At the ωB97M-V//ωB97X-D3(BJ) level, gaseous ZrCp(NMe2)2⁻ (singlet, anion of: (cyclopentadienyl)bis(dimethylamido)zirconium) (remark: a ground state's spin is unsure; more diffuse functions might bind the anion more; the ion is at best metastable) shows an electronic energy of the triplet state with respect to the singlet state of 0.13 eV.
At the RPBE//rev-vdW-DF2 level, the surface reaction CH2CHC* + O* ⟶ CHCHC* + OH* on the Ir(211) slab shows a barrier height from the separately adsorbed reactants of 1.65 eV.
According to ωB97M-V//ωB97X-D3(BJ), gaseous TiCl4(SMe2) (name: tetrachloro(dimethyl sulfide)titanium) has a weight of S-centered 3p orbitals in the vertical-ionization hole orbital of 65 %, a weight of Cl-centered 3p orbitals in the vertical-ionization hole orbital of 22 %, a weight of H-centered 1s orbitals in the vertical-ionization hole orbital of 8 % and a hole-orbital RMS radius (vertical ionisation) of 2.1 Å.
At the r2SCAN+rVV10 level, one Mo atom on free-standing monolayer 1T-SnS2 with one S vacancy in the upper face (remark: this method missed its lab check; may not be converged; the highest hop lies on one face, not in the crossing) shows an E_TS − E_free atom for penetration through the sheet of -3.17 eV, a relative energy of the pass-through transition state (zero: Mo atom in its bulk) of 2.82 eV and an energy difference between the penetration transition state and an adatom on the pristine sheet, positive if the transition state is higher of 0.58 eV.
At the transition-state theory on ωB97M-V//r2SCAN+rVV10 level, the reaction [C5H7O2]* + Hf(NO3)4 → NO3* + [C5H7O2]Hf(NO3)3 at a full inhibitor layer of acetylacetone (enol) (bound by Hacac + NH2* → C5H7O2* + NH3; 3.4 per nm²) on amorphous Si3N4 surface with 4.3 NH2 nm⁻² and 4.3 NH nm⁻² (1.16 nm² slab cell, gas phase at 10 Pa) (remark: not checked against measurements; a higher saddle may lie on the way; from a constrained structure, not a true saddle; its edge-sharing tetrahedra may be unusually reactive; one patch of a glass that a learned potential made; the slab has a lower form; with estimated vibrations) shows an Arrhenius activation energy of the surface reaction starting from the adsorbed state at 250 °C of 4.36 eV, a log10 of the surface reaction rate constant relative to the adsorbed state, k in s⁻¹, T = 250 °C of -28.9, a log10 of the backward rate constant (s⁻¹) at 250 °C of -19.0 and a log10 of the fraction of impinging molecules that react at 250 °C of -34.7.
At the PBEsol on rescaled r2SCAN geometries level, a free-standing 3.05 nm thick (001) film of TiAl (P4/mmm) (indices of the four-atom cell, 15 atomic layers, both faces Al-terminated) (remark: not checked against measurements) shows a per-atom excess energy E_exc vs. bulk (0 K, extra atoms vs. Al metal) of 0.091 eV per atom and an excess energy normalised by nominal surface area (T = 0 K, extra atoms referred to aluminum metal) of 1.40 J/m².
At the LDA on r2SCAN+rVV10 geometries level, a free-standing (001) film of 6 cation layers cut from polar orthorhombic (Pca21) Hf0.5Zr0.5O2 (polar axis c, Hf and Zr in alternate planes, with 1 × (F⁻ added on the positive face and H⁺ added on the negative face) per 26 Å² cell) (remark: not checked against measurements) shows a surface energy (mean of both faces, relative to the crystal and free HF at 0 K) of 1.25 J/m², a ΔE vs. bulk m-phase (P21/c) and free HF at 0 K of 388.5 meV per cation and a parent-crystal ΔE vs. bulk monoclinic (P21/c) of 43.9 meV per cation.
According to r2SCAN-D4//ωB97X-D3(BJ), the gas-phase dissociative ionization e⁻ + GaMe2(CF3) → GaMe2 + CF3⁺ + 2 e⁻ (remark: not checked against measurements) has an E_th (thermochemical, 0 K) of 12.17 eV.
At the RPA+rSE@PBEsol//r2SCAN+rVV10 level, SiCl4 on chlorinated rutile TiO2(110) (2.6 terminal Cl and 2.6 bridging Cl per nm²) (molecular adsorption, coverage 0.87 nm⁻²) (remark: not checked against measurements; depends on the slab's thickness) shows a ΔE_ads (negative means binding) of -0.58 eV.
According to PBEsol, Co_4 cluster on the clean Ta-terminated θ-TaN(0001) surface (energetically preferred flat adsorption geometry) (remark: its magnetic state differs between methods) has a shortest Co-Co distance in the cluster of 2.52 Å, a closest contact with a surface Ta atom of 2.38 Å, a Σq_Bader over the cluster atoms of -2.02 e, a Σm_Hirshfeld over the cluster atoms (spin only) of 1.4 Bohr magnetons and an energy to detach the cluster from the support with its shape held frozen (positive if bound) of 16.45 eV.
At the r2SCAN+rVV10//rev-vdW-DF2 level, the reaction SiH3* → SiH2* + H* on Sc/Si-terminated ScSi(010) (axes c < a < b) (remark: the same calculation in rev-vdW-DF2 missed its lab check) shows an activation energy (E_a) relative to the adsorbed reactant state of 0.24 eV.
According to HSE06 ΔSCF on r2SCAN geometries, an O atom (of a hydroxyl; neighbours Ga at 1.91 Å (which has 5 O), Ga at 2.08 Å (5 O), In at 2.52 Å (6 O); H at 0.978 Å; 0.98 Å from the defect) at interstitial H (charge +1; as a hydroxyl; nearest metals Ga at 2.4 Å, In at 2.4 Å, Ga at 2.6 Å, Ga at 2.6 Å and In at 2.8 Å) in a-InGaO (In:Ga = 2:1) (remark: a learned potential made the glass; includes a lasting rearrangement of the glass; without the cell's charged background, about 0.2 eV higher per unit of positive charge) has an O 1s BE shift vs. mean O BE of the defect-free film of 1.80 eV.